{"formula": "Hf₃Ca₄O₁₀", "sg": "P2₁/c", "xc": "r²SCAN+rVV10 with PBEsol's Born charges and ε∞", "remark": "the Ruddlesden-Popper cell can't hold tilts that may lower it", "ε_s (at 0 K)": 21.1}